First-principles data

Cu2GeS2Te [Imm2], uniaxial [010] strain of +2% | DFT-PBEsol | strain energy Es: 2.396 meV/atom | σ (uniaxial, tension positive): 1.880 GPa
Ca3In2O6 [I4/mmm] | DFT-r2SCAN | harmonic mean of the directional hole effective masses: 0.903 m_e
zirconium titanium nitride (Zr5TiN6) [P-3m1] | r2SCAN+rVV10 | E_f: -2.00 eV/atom
CuAlSn intermetallic [F-43m] | DFT-PBEsol | electron-phonon resistivity at 300 K: 7.5 μΩ·cm
Cu3Au-type MnNi3, uniaxial [001] strain of -2% | DFT-HSE06 | net spin moment: 1.47 Bohr magnetons per atom [measured: unstrained MnNi3 (Cu3Au type, Pm-3m): saturation moment per atom 1.1 μB (0 K, ordered state)]
titanium gold indium nitride (Ti4AuInN2) [P-6m2] | DFT-r2SCAN | electron-phonon resistivity at 300 K: 39.1 μΩ·cm
hafnium silicide (HfSi) [Fm-3m] | DFT-r2SCAN | ρ: 9.003 g/cm3 | mean nearest-neighbor separation: 2.671 Å | a-axis lattice constant: 5.342 Å | minimum nearest-neighbour distance for Hf: 2.671 Å [measured: HfSi (FeB type, Pnma): density 10.27 g/cm³]
A15 Zr3Sn | DFT-r2SCAN | ρ: 7.281 g/cm3 | mean nearest-neighbor separation: 2.901 Å | a-axis lattice constant: 5.635 Å | average nearest-neighbor distance around Sn (CN = 12): 3.150 Å [measured: a = 5.65 Å (A15, rapidly quenched)]
TaNb3C2N2 [P-6m2] | PET-OMat-S (machine-learned potential) (remark: without LO-TO splitting) | highest phonon wavenumber at q = 0 (without LO–TO splitting): 715 cm⁻¹
Hg2OTe [I-42d] | DFT-PBEsol | lowest Γ-point phonon frequency excluding acoustic modes (imaginary reported as negative): 15.82 cm⁻¹
rubidium cesium scandium sulfide (RbCsSc2S4) [P-6m2] | DFT-r2SCAN | a-axis lattice constant: 3.863 Å | cell length c: 15.53 Å | ρ: 3.611 g/cm3 | mean nearest-neighbor separation: 2.807 Å
Cs2LiAgThO4 [Cm] | r2SCAN+D4 | electron band mass: 0.72 m_e